DFT results

Sr2Au4In3Sn (space group P-4m2) was studied in r2SCAN meta-GGA, where its unscreened plasma energy of free electrons equals 4.74 eV, its least unscreened plasma energy over polarisations equals 2.74 eV, its lowest plasmon equals 10.70 eV, its plasmonic quality −ε1/ε2 at 633 nm equals 1.0, its sunlight absorbed by an opaque piece equals 30 % and its daylight through a 10 nm film equals 33 %.
monoclinic Sn4Al2La3 (space group C2/m, monoclinic) was studied in r2SCAN meta-GGA, where its unscreened plasma energy of free electrons equals 2.94 eV, its least unscreened plasma energy over polarisations equals 2.69 eV, its lowest plasmon equals 12.98 eV, its sunlight absorbed by an opaque piece equals 43 %, its daylight through a 10 nm film equals 24 % and its width of hyperbolic range equals 0.00 eV.
cubic RhRuTi2 (space group Fm-3m, cubic) was studied in r2SCAN meta-GGA, where its unscreened plasma energy of free electrons equals 4.64 eV, its lowest plasmon equals 10.67 eV, its sunlight absorbed by an opaque piece equals 44 %, its daylight through a 10 nm film equals 21 % and its mean interband ε2 from 800 to 2500 nm equals 31.
rhombohedral Ag2Pd6BAs (space group R-3, rhombohedral) was studied in r2SCAN meta-GGA, where its unscreened plasma energy of free electrons equals 3.23 eV, its least unscreened plasma energy over polarisations equals 3.04 eV, its sunlight absorbed by an opaque piece equals 44 %, its daylight through a 10 nm film equals 23 %, its width of hyperbolic range equals 0.00 eV and its mean interband ε2 from 800 to 2500 nm equals 32.